First-principles data

With transition-state theory on r2SCAN+rVV10, we obtain for the reaction [C2H5S]* + Ru(tmm)(CO)3 → [C2H5S]Ru(tmm)(CO)2* + CO (Ru(tmm)(CO)3 = tricarbonyl(trimethylenemethane)ruthenium) at a full inhibitor layer of ethanethiol (bound by EtSH → C2H5S* + ½ H2; 5.0 per nm²) on bare TiN(100) (1.78 nm² cell, gas at 10 Pa) (remark: not checked against measurements; an unconfirmed saddle; its electronic state is in doubt; other bonds change too; with estimated vibrations) a base-10 logarithm of the per-site net rate in s⁻¹ at 150 °C, assuming no competing reactions of -22.6, a base-10 logarithm of the per-site net rate in s⁻¹ at 250 °C, assuming no competing reactions of -18.8 and a base-10 logarithm of the per-site net rate in s⁻¹ at 350 °C, assuming no competing reactions of -16.1. Calculations on the reaction HfCpCl3 → C5H4Cl3Hf* + H* (by C-H scission; HfCpCl3 = trichloro(cyclopentadienyl)hafnium) at a full inhibitor layer of acetic acid (bound by AcOH → C2H3O2* + ½ H2; 7.4 per nm²), less one molecule per cell, on bare W(110) (1.48 nm² cell, gas at 10 Pa) with transition-state theory on r2SCAN+rVV10 (remark: not checked against measurements; from a constrained structure, not a true saddle; the final products' energy is unknown; with estimated vibrations) yield a base-10 logarithm of the per-site net rate in s⁻¹ at 150 °C, assuming no competing reactions of -41.7, a base-10 logarithm of the per-site net rate in s⁻¹ at 250 °C, assuming no competing reactions of -34.1 and a base-10 logarithm of the per-site net rate in s⁻¹ at 350 °C, assuming no competing reactions of -28.9. With transition-state theory on optB88-vdW//r2SCAN+rVV10, we obtain for the reaction RuO4 → RuO3* + O* at a full inhibitor layer of butanethiol (bound by BuSH → C4H9S* + ½ H2; 5.7 per nm²) on clean ruthenium (0001) surface (1.57 nm² cell, gas at 10 Pa) (remark: not checked against measurements; each molecule is taken to wait as the bound ion; from a constrained structure, not a true saddle; the adsorbed precursor is ionized, so this holds only at about one per cell; the inhibitors move aside, over an unknown barrier; the rate leaves out the wait in a deeper state, so may be far too fast; the top may be a constrained point on the way into the layer; with estimated vibrations) a base-10 logarithm of the per-site net rate in s⁻¹ at 150 °C, assuming no competing reactions of -4.5, a base-10 logarithm of the per-site net rate in s⁻¹ at 250 °C, assuming no competing reactions of -2.1 and a base-10 logarithm of the per-site net rate in s⁻¹ at 350 °C, assuming no competing reactions of -1.6. With transition-state theory on optB88-vdW//r2SCAN+rVV10, we obtain for the reaction O-H* + HfCpCl3 → O-Hf(C5H5)Cl2* + HCl (HfCpCl3 = trichloro(cyclopentadienyl)hafnium) on methylated a-SiO₂ (SiOCH model) with 2.8 Si-CH₃ and 1.4 OH per nm² (1.45 nm² cell, gas at 10 Pa) (remark: r2SCAN+rVV10 missed its lab check on sticking probabilities; one patch of a glass that a learned potential made; the slab may have a lower form) a base-10 logarithm of the per-site net rate in s⁻¹ at 150 °C, assuming no competing reactions of 3.7, a base-10 logarithm of the per-site net rate in s⁻¹ at 250 °C, assuming no competing reactions of 2.8, a base-10 logarithm of the per-site net rate in s⁻¹ at 350 °C, assuming no competing reactions of 2.1 and a base-10 logarithm of the per-site net rate in s⁻¹ at 450 °C, assuming no competing reactions of 1.5. With transition-state theory on optB88-vdW//r2SCAN+rVV10, we obtain for the reaction N-H* + Ru(tmm)(CO)3 → N-Ru(CO)3(tmm·H)* (Ru(tmm)(CO)3 = tricarbonyl(trimethylenemethane)ruthenium) at a full inhibitor layer of pivalic acid (bound by tBuCOOH + NH2* → C5H9O2* + NH3; 3.4 per nm²), less one molecule per cell, on a-Si₃N₄ with 4.3 NH₂/nm² and 4.3 NH/nm² (1.16 nm² cell, gas at 10 Pa) (remark: not checked against measurements; from a constrained structure, not a true saddle; its edge-sharing tetrahedra may be unusually reactive; one patch of a glass that a learned potential made; the product can fall back, so it assumes a further step that takes 1 s; the slab has a lower form; with estimated vibrations) a base-10 logarithm of the per-site net rate in s⁻¹ at 150 °C, assuming no competing reactions of -25.3, a base-10 logarithm of the per-site net rate in s⁻¹ at 250 °C, assuming no competing reactions of -23.1 and a base-10 logarithm of the per-site net rate in s⁻¹ at 350 °C, assuming no competing reactions of -21.5. Calculations on the reaction O-H* + HfCp2Me2 → O-Hf(C5H5)Me2* + CpH (HfCp2Me2 = bis(cyclopentadienyl)dimethylhafnium) at a full inhibitor layer of (dimethylamino)trimethylsilane (bound by SiMe3(NMe2) + H* → SiC3H9* + C2H7N; 2.5 per nm²), less one molecule per cell, on amorphous HfO₂ film surface with an areal OH density of 6.7/nm² (1.19 nm² cell, gas at 10 Pa) with transition-state theory on r2SCAN+rVV10 (remark: not checked against measurements; from a constrained structure, not a true saddle; one patch of a glass that a learned potential made; with estimated vibrations) yield a base-10 logarithm of the per-site net rate in s⁻¹ at 150 °C, assuming no competing reactions of -19.2, a base-10 logarithm of the per-site net rate in s⁻¹ at 250 °C, assuming no competing reactions of -16.0 and a base-10 logarithm of the per-site net rate in s⁻¹ at 350 °C, assuming no competing reactions of -13.9. Calculations on the reaction [C4H10O3P]* + Ru(tmm)(CO)3 → [C4H10O3P]Ru(tmm)(CO)2* + CO (Ru(tmm)(CO)3 = tricarbonyl(trimethylenemethane)ruthenium) at a full inhibitor layer of butylphosphonic acid (bound by BuPO3H2 + OH* → PC4H10O3* + H2O; 5.4 per nm²), less one molecule per cell, on amorphous Al₂O₃ film surface with an areal OH density of 7.2/nm² (1.11 nm² cell, gas at 10 Pa) with transition-state theory on r2SCAN+rVV10 (remark: not checked against measurements; one patch of a glass that a learned potential made; the reference layer relaxed to a lower form; the slab has a lower form; with estimated vibrations) yield a base-10 logarithm of the per-site net rate in s⁻¹ at 150 °C, assuming no competing reactions of -15.3, a base-10 logarithm of the per-site net rate in s⁻¹ at 250 °C, assuming no competing reactions of -12.7 and a base-10 logarithm of the per-site net rate in s⁻¹ at 350 °C, assuming no competing reactions of -10.9.